DFT results

formula; case; theory; remark; result
reaction Al(N(CH3)2)Cl* → Al(N(CH3)2)* + Cl* on Al-terminated θ-CuAl2(001); -; RPBE//rev-vdW-DF2; this method puts whole depositions too far uphill; reaction energy with each species adsorbed separately 0.49 eV
a single Mo adatom on Ru(0001) with Au in a quarter of its top layer; -; DFT (PBEsol); "the same calculation in r2SCAN+rVV10 missed its lab check on metal adatoms; the added element's arrangement is assumed"; adatom binding energy relative to the free atom (negative = bound) -6.200 eV
the reactant complex of the gas-phase insertion InCl3 + SiF2 → In(SiClF2)Cl2; singlet; ωB97X-D3(BJ); -; "r_In–Cl (bond cleaved in the reaction) 2.39 Å; Mayer bond order of the In–Cl bond broken in the reaction 0.68; In-Si internuclear distance for the bond formed in going from reactants to products 3.30 Å; MBO(In–Si) for the bond formed during the reaction 0.04; Si-Cl internuclear distance for the bond formed in going from reactants to products 2.57 Å; MBO(Si–Cl) for the bond formed during the reaction 0.46"
gas-phase EI fragmentation TiF2Cl2 + e⁻ → [TiF2Cl]⁺ + Cl + 2e⁻; -; CCSD(T)//ωB97X-D3(BJ); "not checked against measurements; some of this molecule's thresholds have a large triples correction"; thermochemical threshold at 0 K 13.24 eV